Compound	Symmetry	System	Method	Electron affinity χ [eV]
RbAg$_3$Se$_2$	#12	(110)-oriented surface, 8.3 Å film	r2SCAN+SOC	2.66
Hf$_2$ZrS$_4$Se$_2$	#5	2D form, 3 layers	rVV10	5.30